formula, symmetry, functional, remark, result
KRbLi2I4, Amm2, DFT-r2SCAN, -, average distance between K and its 6 nearest neighbours 3.620 Å
CsKAg2O4, C2, DFT-HSE06, doubtful: the result may have an error that comes from the set-up or the analysis, average distance between K and its 6 nearest neighbours 3.007 Å
potassium lithium fluoride KLi₅F₆, C2/m, DFT-HSE06, -, average distance between K and its 6 nearest neighbours 2.472 Å; average distance between Li and its 6 nearest neighbours 2.139 Å